formula  space group  system  functional  remark  energy of formation [eV]
Al2AsGaSb2  Cm  neutral gallium antisite on the antimony site, relative to the pure elements, supercell of 30 atoms  r²SCAN  -  2.1
ordered Ga0.5Al0.5P  R3m  neutral gallium vacancy, relative to the pure elements, supercell of 28 atoms  DFT-LDA  doubtful: it includes the strain energy of another functional's geometry  3.2
Ba2O6PbTi  P4mm  neutral fluorine interstitial, relative to the pure elements, supercell of 30 atoms  GGA-PBE  -  -0.7
vacancy-ordered double perovskite Cl6Rb2Sn  Fm-3m  neutral tin vacancy, relative to the pure elements, supercell of 36 atoms  GGA-PBEsol  doubtful: the run may have ended in a false, metastable or unconverged electronic or spin state  8.5
PbSnTe2  P-1  neutral lead vacancy, relative to the pure elements, supercell of 32 atoms  r²SCAN  doubtful: it includes the strain energy of another functional's geometry  1.3
Cs2CuF6  Fm-3m  neutral cesium vacancy, relative to the pure elements, supercell of 36 atoms  SCAN  doubtful: it includes the strain energy of another functional's geometry  7.4
ordered In0.5Ga0.5As  Amm2  neutral gallium antisite on the indium site (site 3 of 3), relative to the pure elements, supercell of 32 atoms  rSCAN  doubtful: it includes the strain energy of another functional's geometry  -0.1
Ga5Pd  I4/mcm  neutral palladium antisite on the gallium site (9-fold site), Ga-rich case, periodic cell with 48 atoms  GGA-PBEsol  -  1.1
SiGe  Cm  neutral Si vacancy (site 1 of 6), 36-atom cell, Si-rich  optB86b-vdW  doubtful: it includes the strain energy of another functional's geometry  2.9
ordered Hf0.5Ti0.5Ga2  I-4m2  neutral gallium antisite on the titanium site, relative to the pure elements, supercell of 24 atoms  SevenNet-0 (machine-learned potential)  -  1.4
NaSb  P21/c  neutral Sb vacancy (site 2 of 2), 32-atom cell, Sb-rich  r²SCAN+D4  doubtful: it includes the strain energy of another functional's geometry  1.3
CuGaSSe  Cc  neutral sulfur vacancy, 32-atom supercell at +0.75% (001) epitaxial strain ({001} in tetragonal indexing), pure-element chemical potentials  r²SCAN  -  3.0
N2SrZr  R-3m  neutral zirconium vacancy, relative to the pure elements, supercell of 28 atoms  DFT-LDA  -  11.5
h-MgO  P6_3/mmc  neutral interstitial magnesium, Mg-rich case, periodic cell with 32 atoms  PET-OMat-S (machine-learned potential)  -  5.9
BaO6SrTi2  P4mm  neutral hydrogen interstitial, relative to the pure elements, supercell of 30 atoms  PET-OMat-S (machine-learned potential)  -  0.8
CHf  P6_3mc  neutral carbon vacancy (site 2 of 2), C-rich case, periodic cell with 32 atoms  MS2  doubtful: it includes the strain energy of another functional's geometry  2.1
AlGa2In2P5  Cm  neutral aluminum antisite on the phosphorus site (next to 4 In), relative to the pure elements, supercell of 30 atoms  PET-OMat-S+D3(BJ) (machine-learned potential)  -  2.6
CdMgS4Zn2  P3m1  neutral zinc antisite on the cadmium site, relative to the pure elements, supercell of 32 atoms  DFT-LDA  doubtful: it includes the strain energy of another functional's geometry  -0.1
In4S2SeTe  -  neutral tellurium antisite on the sulfur site (site 1 of 2) in a sheet, relative to the pure elements, supercell of 32 atoms  GGA-PBE  -  0.3
BeMg2S2Se  P3m1  neutral beryllium vacancy, relative to the pure elements, supercell of 24 atoms  GGA-PBE  -  3.6
HfGeO4  Cmmm  neutral H interstitial, 24-atom cell, from the pure elements  GGA-PBEsol  -  0.5
A15 Mo3Al  Pm-3n  neutral Al-on-Mo antisite, 32-atom cell, Mo-rich  PET-OMAD-S (machine-learned potential)  -  1.6
Ti2TaNbAl12  Pmmm  neutral Ta-on-Ti antisite, 32-atom cell, from the pure elements  PET-MAD-S 1.6 (machine-learned potential)  -  0.2
MoSSe3W  P3m1  neutral selenium antisite on the tungsten site, relative to the pure elements, supercell of 24 atoms  rev-vdW-DF2  -  5.2
CNbTa  P3m1  neutral carbon vacancy, relative to the pure elements, supercell of 27 atoms  PET-OMAD-S (machine-learned potential)  -  2.5
W3MoS8  P-6m2  neutral H interstitial, 48-atom cell, from the pure elements  PET-OMat-S+D3(BJ) (machine-learned potential)  -  0.8
AlO3Y  R32  neutral yttrium vacancy, relative to the pure elements, supercell of 40 atoms  PET-OMat-S (machine-learned potential)  -  10.4
SSe  P2  neutral sulfur vacancy (next to 2 Se), Se-rich case, periodic cell with 24 atoms  PBE+D3(BJ)  -  1.2
As5Cs3O9  P31m  neutral oxygen vacancy (2-fold site), relative to the pure elements, supercell of 34 atoms  GGA-PBE  -  3.4
Al5As3PSb  R3m  neutral aluminum vacancy (next to 4 As), relative to the pure elements, supercell of 40 atoms  DFT-LDA  doubtful  3.4
Be3CS  P3m1  neutral O interstitial, under -1.2% of biaxial strain in the (0001) plane (on the ordered crystal's own axes), 35-atom cell, from the pure elements  revPBE+D3(BJ)  doubtful: it includes the strain energy of another functional's geometry  -1.4
CdSSeZn  P3m1  neutral interstitial sulfur, relative to the pure elements, supercell of 36 atoms  GGA-PBE  -  1.0